PW6B95-D3(BJ)//ωB97X-D3(BJ) predicts that the gas-phase silylation ScCp2Cl + Si2H6 → Sc(SiH3)Cp2 + SiH3Cl (remark: not checked against measurements) has a ΔH_r(T = 298 K) of 109.1 kJ mol⁻¹.
r²SCAN-D4//ωB97X-D3(BJ) predicts that the gas-phase reaction Al(N(CH3)2)3 + N2H4 → Al(N(CH3)2)2(NH2NH) + HN(CH3)2 has a ΔH_r(T = 298 K) of -0.7 kJ mol⁻¹.
CCSD(T)//ωB97X-D3(BJ) predicts that the gas-phase ligand exchange GaF3 + GeH4 → GaHF2 + GeH3F (remark: not checked against measurements) has a ΔH_r(T = 298 K) of 4.5 kJ mol⁻¹.
r²SCAN-D4//ωB97X-D3(BJ) gives the ligand-exchange pathway from MoH3Cl + AlH3 to MoH4 + AlH2Cl in the gas phase (remark: not checked against measurements) a ΔH_r(T = 298 K) of -5.3 kJ mol⁻¹.
ωB97M-V//ωB97X-D3(BJ) predicts that the gas-phase ligand transfer Cu(acac)2 + SiH2I2 -> Cu(acac)I + SiH2IOC(CH3)(CHC(CH3)(O)) (acac: acetylacetonate) (remark: not checked against measurements) has a ΔH_r(T = 298 K) of -7.6 kJ mol⁻¹, a free enthalpy of reaction Δ_rG at 100 °C and 1 bar of -14.6 kJ mol⁻¹, a free enthalpy of reaction Δ_rG at 200 °C and 1 bar of -16.4 kJ mol⁻¹, a free enthalpy of reaction Δ_rG at 300 °C and 1 bar of -18.1 kJ mol⁻¹ and a free enthalpy of reaction Δ_rG at 400 °C and 1 bar of -19.9 kJ mol⁻¹.
PW6B95-D3(BJ)//ωB97X-D3(BJ) gives NbCl5 + HBr → NbBrCl4 + HCl (gas-phase protonolysis) (remark: the same calculation in ωB97M-V missed its lab check on transition metals' reaction enthalpies) a ΔH_r(T = 298 K) of -2.3 kJ mol⁻¹.
r²SCAN-D4//ωB97X-D3(BJ) predicts that the gas-phase silylation MoOCl3 + Si2Cl6 → MoO(SiCl3)Cl2 + SiCl4 (remark: not checked against measurements) has a ΔH_r(T = 298 K) of -21.3 kJ mol⁻¹.
CCSD(T)//ωB97X-D3(BJ) predicts that Sn(CH3)3(OH) + H2O → Sn(CH3)2(OH)2 + CH4 (gas-phase protonolysis) has a ΔH_r(T = 298 K) of -54.3 kJ mol⁻¹.
r²SCAN-D4//ωB97X-D3(BJ) gives Mo(CH3O)Cl3 + CH3OH → Mo(CH3O)2Cl2 + HCl (gas-phase protonolysis) (remark: the same calculation in ωB97M-V missed its lab check on transition metals' reaction enthalpies) a ΔH_r(T = 298 K) of 12.6 kJ mol⁻¹.
PW6B95-D3(BJ)//ωB97X-D3(BJ) gives the gas-phase protolysis IrF6 + PH3 → Ir(PH2)F5 + HF (remark: the same calculation in ωB97M-V missed its lab check on transition metals' reaction enthalpies; spin-contaminated; a ground state's spin is unsure; a species has a lower, rearranged form; strong spin-orbit coupling is left out) a ΔH_r(T = 298 K) of -82.9 kJ mol⁻¹.
r²SCAN-D4//ωB97X-D3(BJ) gives the gas-phase protolysis SiH3N(CH3)2 + CH3C(O)OH → SiH2(N(CH3)2)(OC(CH3)(O)) + H2 a ΔH_r(T = 298 K) of -103.2 kJ mol⁻¹.
PW6B95-D3(BJ)//ωB97X-D3(BJ) predicts that the gas-phase protolysis Ir(EtCp)(CO)2 + HI → IrI(CO)2 + EtCpH (EtCpH: 1-ethylcyclopentadiene) (remark: the same calculation in ωB97M-V missed its lab check on transition metals' reaction enthalpies) has a ΔH_r(T = 298 K) of 78.4 kJ mol⁻¹.
r²SCAN-D4//ωB97X-D3(BJ) predicts that the ligand-exchange pathway from NbCl5 + In(CH3)3 to Nb(CH3)Cl4 + In(CH3)2Cl in the gas phase (remark: not checked against measurements) has a ΔH_r(T = 298 K) of -40.0 kJ mol⁻¹.
ωB97M-V//ωB97X-D3(BJ) predicts that the gas-phase reaction Mo(CO)5 + Si(NH2)4 → MoH(NHSi(NH2)3)(CO)5 (second reactant: a molecular model of an amino group; surface modeled: silicon nitride) (remark: not checked against measurements; the pair has a much lower bound form, so the molecule may stay on the site instead; the path may end in a higher isomer of the product) has a ΔH_r(T = 298 K) of 23.4 kJ mol⁻¹, a free enthalpy of reaction Δ_rG at 100 °C and 1 bar of 84.0 kJ mol⁻¹, a free enthalpy of reaction Δ_rG at 200 °C and 1 bar of 101.0 kJ mol⁻¹, a free enthalpy of reaction Δ_rG at 300 °C and 1 bar of 118.0 kJ mol⁻¹ and a free enthalpy of reaction Δ_rG at 400 °C and 1 bar of 134.9 kJ mol⁻¹.
r²SCAN-D4//ωB97X-D3(BJ) gives WH2(CH3)4 + H2 → WH3(CH3)3 + CH4 (gas-phase protonolysis) (remark: the same calculation in ωB97M-V missed its lab check on transition metals' reaction enthalpies) a ΔH_r(T = 298 K) of -70.5 kJ mol⁻¹.
ωB97M-V//ωB97X-D3(BJ) gives the gas-phase abstraction Pt(CH3)3Cp + O → Pt(CH2)(CH3)2Cp + OH (remark: this method missed its lab check on transition metals' reaction enthalpies) a ΔH_r(T = 298 K) of -12.0 kJ mol⁻¹, a free enthalpy of reaction Δ_rG at 100 °C and 1 bar of -23.4 kJ mol⁻¹, a free enthalpy of reaction Δ_rG at 200 °C and 1 bar of -27.0 kJ mol⁻¹, a free enthalpy of reaction Δ_rG at 300 °C and 1 bar of -30.8 kJ mol⁻¹ and a free enthalpy of reaction Δ_rG at 400 °C and 1 bar of -34.8 kJ mol⁻¹.